First-principles data

[r²SCAN on HSE06 geometries] β-Ga2O3 (space group C2/m), S_O–Mg_Ga complex, charge 0, spin 1/2, on the O site with 3 Ga at a mean 1.91 Å and the Ga site with 6 O at a mean 2.00 Å, about C1 symmetry, nucleus: O with 3 Ga at 1.88 to 2.04 Å, 2.49 Å from the atom with the most spin (remark: this charge is never the stable one): eQV_zz/h at the ¹⁷O nucleus = 3.55 MHz, Voronoi spin population of the atom = 0.267 electrons
[DD-PBE0 on HSE06 geometries] MgO, H_i–Ti_Mg complex, charge state -1, S = 1, approximately C_3v symmetry: sum of H atomic spin populations = 0.06 electrons, sum of Mg atomic spin populations = 0.07 electrons, sum of O atomic spin populations = 0.23 electrons, sum of Ti atomic spin populations = 1.65 electrons
[RPBE//rev-vdW-DF2] Rh(100) with adsorbed CHCCH(CH)O (remark: the same calculation in rev-vdW-DF2 missed its lab check): ΔE_form with CH4, H2O and H2 gases as the energy reference = 6.37 eV
[RPBE//r²SCAN+rVV10] β-Si3N4(10-10) with 4.5 NH2 and 4.5 NH per nm², etch step (*N)2SiF2 + HF(g) + HF(g) → (*N)SiF3 + *NH + HF(g) (HF breaking the Si-N back bond, with a second HF as the proton's relay; once the site has reacted with 1 HF), 1.32 nm² cell (remark: not checked against measurements; other bonds change too): rxn energy (sep. reactants → sep. products, best site found) = -0.79 eV
[rev-vdW-DF2//r²SCAN+rVV10] (110) ZnF2, reaction Zn* + N2H4(g) → Zn(N2H4)* at a top Zn atom (originally bonded to 5 F), surface area of 1.65 nm² per cell (remark: not checked against measurements): ΔE of ligand uptake = -2.10 eV
[PBEsol ΔSCF on r²SCAN+rVV10 geometries] (0001) face of wurtzite-structure ZnO after hydroxylation, carrying 5.6 OH bridges per nm², C atom (in C2H7InNO; bonded to 3 H and N; one of 2 alike) of the adsorbed product of the step O-In(NMe2)2* + H2O → O-In(NMe2)(OH)* + HNMe2 (earlier: In(NMe2)3 monomer binds at O-H and loses NMe2 as HNMe2), surface coverage 0.92 nm⁻² (remark: not checked against measurements; the slab has an unscreened polarization field; the product may have lower forms): core-level C 1s binding-energy shift (relative to C bonded to 3 H and N in gaseous In(NMe2)3) = -2.17 eV
[r2SCAN meta-GGA] 4H-SiC, Va_C–Cl_C complex, 4H phase, +3 charge state, occupying two C sites, one coordinated by 4 Si at 1.89 Å and the other by 4 Si at 1.88–1.90 Å (remark: the vacancy's electrons may be shared out unevenly): Bader charge on a single Si atom at 1.4 Å from the defect centre = 1.14 e, q_Bader(Si) at 2.4 Å from the defect centre (mean of 2 atoms, lower-valued of 2 distinct sets there) = 2.17 e, net Bader charge of one silicon atom located 2.4 Å from the center of the defect, for the higher-valued of 2 kinds of site there = 2.73 e, average Bader charge of 2 C atoms 2.6 Å from the defect center = -2.65 e, average Bader charge of 2 C atoms 2.7 Å from the defect center = -2.72 e, net Bader charge of one silicon atom located 3.4 Å from the center of the defect, for the lower-valued of 2 kinds of site there = 2.33 e
[r²SCAN on HSE06 geometries] wurtzite GaN (space group P63mc), As on N's site next to Zn on Ga's site, charge 0, spin 1/2, about Cs symmetry, nucleus: Ga with 3 N at 1.92 to 1.93 Å and 1 As at 2.29 Å, 2.29 Å from the atom with the most spin: ⁶⁹Ga quadrupole coupling constant = 14.3 MHz, Voronoi spin population of the atom = 0.009 electrons